DFT results

r2SCAN meta-GGA gives the BiLuO<sub>2</sub>(11-20) surface in No. 166 (6.8 Å slab) a surface energy of 1.02 J/m^2. DFT (PBEsol) predicts that the (010) surface of KCNS in Pbcm (9.9 Å film) has a surface energy of 0.18 J/m^2.